| crystal | space group | system | measured | theory | remark | magnetic moment [μB/atom] |
|---|---|---|---|---|---|---|
| RbMn4F13 | #82 | - | - | DFT (r2SCAN) | - | 0.89 |
| CoAl | P63/mmc | spins alternating (11-20) planes | - | DFT (PBEsol) | - | 0.00 |
| nickel | #225 | - | saturation moment per atom 0.606 μB (at absolute zero) | RPBE | - | 0.67 |
| MnFeTe2 | - | 2D form, uniaxially strained in-plane by -1%, normal to a shortest lattice vector | - | DFT (PBEsol) | - | 0.95 |
| CoAg | #194 | FM ordering | - | SCAN | - | 0.94 |
| LiFeNbO4 | #74 | - | - | vdW-DF-C09 | - | 0.57 |
| ThFe2 | #227 | - | - | DFT (r2SCAN) | - | 1.26 |
| YHgCr3O8 | P63mc | - | - | PBE+U | - | 0.54 |
| Hf3Mo2CrN6 | P3m1 | - | - | DFT (PBEsol) | not the ground state | 0.16 |
| Co3Pt2Ni2 | I4/mmm | - | - | DFT (r2SCAN) | - | 1.13 |
| W3MoFe8 | P3m1 | +2% biaxial strain in the (10-10) plane, other dimensions held | - | DFT (PBE) | doubtful | 0.38 |
| VNbO4 | #119 | - | - | DFT (PBEsol) | - | 0.30 |